Computed values

According to HSE06, IrSc2Mg [P4/mmm, tetragonal] ((110)-plane biaxial strain: +1%) has a calculated bandgap of 0.0 eV.
According to HSE06+D3(BJ), Hf3SSe3Te2 [Cm, monoclinic] ((100)-plane biaxial strain: -1.6%) has a calculated E_g (direct) of 0.493 eV.
At the r2SCAN level, In2Au2Pd [P-3m1, trigonal] shows a calculated bandgap of 0.0 eV.
According to r2SCAN, Fe2Ba2CuN3 [C2/c, monoclinic] has a magnetic moment per atom of 0.0 μB per atom.